First-principles data

| compound | symmetry | case | method | S (300 K, doping 1e+18 cm⁻³) [μV K⁻¹] | S (300 K, doping 1e+19 cm⁻³) [μV K⁻¹] | S (300 K, doping 1e+20 cm⁻³) [μV K⁻¹] |
|---|---|---|---|---|---|---|
| tetragonal GaMg2CuSe4 | No. 121 | conduction electrons | HSE06 + spin-orbit coupling | -271 | -105 | -28 |